With MS-PBEl, we obtain for As substituting for Cu in LaCuO3 (space group R-3c) (25% As) a density of states within about 0.4 eV of the Fermi level of 0.240 states/eV per atom.
Calculations on a (11-20) thin film of CdInSbSe (≈9-Å-thick layer with the outermost Sb substituted by As, indices in the ordered crystal's lattice basis) with HISS+SOC yield a theoretical band gap of 1.90 eV.
With PBEsol, we obtain for an aluminum-for-gallium substitution (Al_Ga) in monoclinic Ga2Si2O7 (space group P2_1/c) (site fraction 1/8) a substitution energy of -2.85 eV.
With r²SCAN, we obtain for the (100) face of tetragonal SrIr2As2 (space group I4/mmm) (slab thickness = 4.0 Å) a work function of 4.59 eV.
With r²SCAN, we obtain for neutral mercury on the zinc site (Hg_Zn) (site 4 of 4) in monoclinic Hg2Zn4STe5 (space group Cm) (36-atom simulation cell) a theoretical widest gap near the Fermi level of 0.568 eV and a theoretical gap between filled and empty levels of 0.568 eV.
Calculations on the (100) surface of BaCuSeF (space group P4/nmm) (6.2 Å film) with HSE06 yield a mean distance to the nearest neighbour of 2.463 Å, a distance between the film's outermost nuclei of 4.522 Å and a shortest distance between two atoms of 2.360 Å.
Calculations on neutral aluminum on the gallium site (Al_Ga) in rhombohedral Y2Ga3Al3 (space group R-3m) (32-atom simulation cell, with respect to the elemental phases) with PBEsol yield a defect formation energy of 0.15 eV.
Calculations on rhombohedral Mo3As2P (space group R32) with SevenNet-l3i5 (machine-learned potential) yield an energy of formation of -0.36 eV/atom.
With Stillinger-Weber (force field), we obtain for orthorhombic Cd3ZnSTe3 (space group Amm2) a bulk modulus of 50 GPa.
Calculations on In substituting for Mg in MgZnSe2 (space group I-42d) (1 in 8) with HSE06 (remark: doubtful: it includes the strain energy of another functional's geometry) yield a substitution energy of 2.71 eV.
With r²SCAN, we obtain for hexagonal Y3NiIn5 (space group P-62m) a lattice constant a of 7.434 Å, a lattice constant c of 4.412 Å, a density of 7.072 g/cm³, a mean distance to the nearest neighbour of 2.869 Å and a shortest distance between two atoms of 2.817 Å.
Calculations on the (10-11) face of monoclinic MgZr2 (space group C2/m) (slab thickness = 10.9 Å) with EAM (force field) yield a surface energy of 1.26 J/m2.